PBEsol0 predicts that Hf4SnS9Se (space group P3m1) (at 2 GPa) has a calculated lowest direct band-gap energy E_dir of 2.863 eV.

M06 gives B7N3P3As (space group Imm2) (uniaxially strained by +2.4% along [001]) a calculated lowest direct band-gap energy E_dir of 2.289 eV.

PBE0 predicts that C6N6Se3 (space group P2_1) (under an applied pressure of 2 GPa) has a calculated lowest direct band-gap energy E_dir of 2.061 eV.

MVS predicts that beta-tetrathiafulvalene (C6H4S4) has a calculated lowest direct band-gap energy E_dir of 2.032 eV.

DD-r²SCANH gives SrTeWO6 (space group P3) a calculated lowest direct band-gap energy E_dir of 5.047 eV.

DFT (LDA) gives a two-dimensional structure of ZrSSe a calculated lowest direct band-gap energy E_dir of 1.054 eV.

SCAN gives Y4In3GaO12 (space group P-1) a calculated lowest direct band-gap energy E_dir of 3.448 eV.

BLYP gives Pb2ScBiSn2O9 (space group Cmmm) a calculated lowest direct band-gap energy E_dir of 2.156 eV.

mBJ predicts that HfTi3O8 (space group Cm) (+2% biaxial strain in the (100) plane) has a calculated lowest direct band-gap energy E_dir of 3.590 eV.

LC-ωPBE predicts that Ga2Al2PAs3 (space group P3m1) (uniaxially strained by -1% along [0001]) has a calculated lowest direct band-gap energy E_dir of 6.520 eV, an E_strained − E_unstrained of 1.343 meV atom⁻¹ and a uniaxial tensile stress (negative in compression) of -1.836 GPa.

DFT-HSE06 gives Ta3N5 (space group Cmcm) (uniaxially strained by -3% along [001]) a calculated lowest direct band-gap energy E_dir of 2.395 eV.

DFT-r2SCAN gives Pb7SnS6Se2 (space group C2/m) (-1.5% biaxial strain in the (100) plane) a calculated lowest direct band-gap energy E_dir of 0.429 eV.